{"formula": "orthorhombic YNbSi4 (010) surface", "sg": "Amm2", "case": "film 7.3 angstroms in thickness", "xc": "DFT (PBE)", "E_surf [J m⁻²]": 1.49}
{"formula": "Cd3Hg3S5Se", "sg": "P3m1", "case": "Al substituting for Hg (site 2 of 3), 1 in 9", "xc": "DFT (PBEsol)", "lattice constant a [Å]": 4.177, "unit-cell parameter c [Å]": 20.29, "average of the 4 shortest interatomic distances from the doping site [Å]": 2.303, "atomic volume change ΔΩ/Ω_0 [%]": -0.781}
{"formula": "WIr", "case": "(100)-oriented slab, thickness ≈ 11 Å", "xc": "DFT (r2SCAN)", "near-Fermi-level density of states (DOS, window half-width ≈ 0.2 eV) [states/eV per atom]": 0.665}
{"formula": "monoclinic Ni2GeSi (010) surface", "sg": "P21/m", "case": "film 3.4 angstroms in thickness", "xc": "PET-OMat-S (machine-learned potential)", "E_surf [J m⁻²]": 1.29}
{"formula": "orthorhombic BN", "sg": "Fmm2", "case": "atomically thin sheet, 1-layer-thick film", "xc": "rev-vdW-DF2", "cleavage energy [J m⁻²]": 0.33}
{"formula": "trigonal TaWMo3P5", "sg": "P3m1", "case": "neutral Mo-on-P antisite (MoP) (site 4 of 5), cell size N_atoms = 30", "xc": "DFT (r2SCAN)", "near-Fermi-level density of states (DOS, window half-width ≈ 0.4 eV) [states/eV per atom]": 0.377}
{"formula": "C14 TaCo2 (10-10) surface", "case": "film 4.1 angstroms in thickness", "xc": "DFT (PBE)", "total magnetic moment per atom [μB per atom]": 0.32}
{"formula": "monoclinic TlAlPAs (010) surface", "sg": "Pm", "case": "film 10.4 angstroms in thickness", "xc": "DFT-LDA", "calculated E_g [eV]": 0.81}
{"formula": "trigonal TiCuAl3", "sg": "P3m1", "xc": "DFT (PBEsol)", "near-Fermi-level density of states (DOS, window half-width ≈ 0.2 eV) [states/eV per atom]": 0.607}
{"formula": "orthorhombic VSnO4 (100) surface", "sg": "Cmmm", "case": "film 9.7 angstroms in thickness", "xc": "vdW-DF-C09", "near-Fermi-level density of states (DOS, window half-width ≈ 0.2 eV) [states/eV per atom]": 0.194, "spin polarization near the Fermi level [%]": 99.66, "maximum site-projected spin moment [μB]": 1.085}
{"formula": "Ag4ClI3", "sg": "P3m1", "case": "neutral Ag vacancy (site 1 of 4), 32-atom cell, from the pure elements", "xc": "DFT-LDA", "remark": "doubtful: it includes the strain energy of another functional's geometry", "formation energy [eV]": 0.75}
{"formula": "orthorhombic Ti2SiGe", "sg": "Pmmm", "case": "Ga substituting for Si (GaSi), sublattice concentration 1/8", "xc": "PET-OMat-S (machine-learned potential)", "substitution energy E_sub [eV]": 0.20}
{"formula": "1T-CrTe2", "case": "atomically thin sheet, 3L", "xc": "rev-vdW-DF2", "total magnetic moment per atom [μB per atom]": 0.81}
{"formula": "orthorhombic Al2SeS (100) surface", "sg": "Pmn21", "case": "film 11.2 angstroms in thickness", "xc": "DFT (PBE)", "conduction band minimum below the vacuum level [eV]": 4.06}
{"formula": "NiCuIn", "sg": "P3m1", "xc": "DFT (PBE)", "near-Fermi-level density of states (DOS, window half-width ≈ 0.2 eV) [states/eV per atom]": 0.497}
{"formula": "tetragonal BaMn2Sb2", "sg": "I4/mmm", "case": "Sr substituting for Ba (SrBa), sublattice concentration 1/5", "xc": "DFT (PBEsol)", "remark": "doubtful", "net spin magnetisation per cell [μB]": 0.000}
{"formula": "monoclinic Nb2W2S6TeSe", "sg": "Pm", "xc": "PBE+D3(BJ)", "remark": "doubtful", "near-Fermi-level density of states (DOS, window half-width ≈ 0.4 eV) [states/eV per atom]": 0.436}
{"formula": "Ge2AlSi13", "sg": "P1", "case": "far pair", "xc": "MACE-MPA-0 (machine-learned potential)", "energy of the pair relative to the two isolated defects [eV]": -0.024}
{"formula": "MgCd2Zn2CoO6", "sg": "Cm", "xc": "DFT (PBE)", "mean interatomic distance between zinc and its 4 nearest neighbouring atoms [Å]": 2.019, "mean interatomic distance between cobalt and its 4 nearest neighbouring atoms [Å]": 1.974}
{"formula": "cubic RuTe2", "case": "neutral Ru vacancy (VRu), supercell of 24 atoms, under tellurium-rich conditions", "xc": "DFT (r2SCAN)", "formation energy [eV]": 1.35}
{"formula": "rhombohedral LaYGeI2", "sg": "R3m", "case": "atomically thin sheet, 2L", "xc": "PET-OMAD-S+D3(BJ) (machine-learned potential)", "cleavage energy [J m⁻²]": 0.45}
{"formula": "4H-SnS2", "sg": "P63mc", "case": "atomically thin sheet, 1-layer-thick film", "xc": "r2SCAN+D3(BJ)", "conduction band minimum below the vacuum level [eV]": 5.12, "observed": "SnS2 (P-3m1): electron affinity 4.16 eV (single crystal, 300 K, slight surface contamination, possible band bending, XPS and IPES)"}
{"formula": "alpha-NaFeO2-type SrHfN2 (11-20) surface", "case": "film 8.2 angstroms in thickness", "xc": "DFT-LDA", "ionization potential (IP) [eV]": 2.83}
{"formula": "ScAlN2", "sg": "C2/m", "xc": "r2SCAN+D3(BJ)", "atomic volume [Å³ per atom]": 9.8}